Computed values

* NaLiTaVO6 (R3, rhombohedral): PET-OMAD-S+D3(BJ) (machine-learned potential) volume 10.3 Å³ per atom
* Dy2Ni21B6 (Fm-3m, cubic): DFT-PBE formation energy -0.34 eV per atom